* ordered In0.5Al0.5N (space group I4_1/amd): DFT-PBE volume per atom 10.9 Å^3/atom
* Ag3AuCu2Sn2 (space group Pm), -1.5% biaxial strain parallel to (010): DFT-PBEsol lattice parameter a 5.757 Å, lattice parameter b 4.627 Å, c 5.781 Å, density ρ 10.95 g/cm3, mean nearest-neighbour distance 2.764 Å, shortest Ag–X distance (X in the first shell) 2.698 Å
* ordered In0.4Al0.6P (space group Imm2), +2% biaxial strain parallel to (100): GFN1-xTB (tight binding) energy difference ΔE with respect to the unstrained lattice 7.481 meV per atom, mean in-plane stress (negative in compression) 2.537 GPa
* Ti2CN (space group R-3m): DFT (r2SCAN) density of states within about 0.2 eV of the Fermi energy 0.300 states/eV per atom, average Fermi velocity 6.514 10⁵ m/s